## Al [Fm-3m], Ir on Al's site at the 1/2⟨110⟩ 60° dislocation, b = 1/2⟨110⟩, line direction ⟨110⟩, slip plane (111), defect spacing of 8.5 Å along the line
DFT-PBEsol results
shortest bond length of Ir at the dislocation core: 2.63 angstrom
Löwdin charge on Ir at the dislocation core: 0.26 e
distance from the dislocation core center to the most stable site: 2.9 angstrom
excess Voronoi cell volume at its preferred segregation site in the solute-free core: -2.3 %